crystal  system  method  remark  adsorption energy, defined as E(adsorbate/surface) − E(surface) − E(free adsorbate) [eV]
SiMe3(NEt2) adsorbed on hydroxylated monoclinic ZrO2(-111), with 4.5 bridging OH per nm²  coverage 0.75 per nm², intact  r2SCAN+rVV10  not checked against measurements  -0.92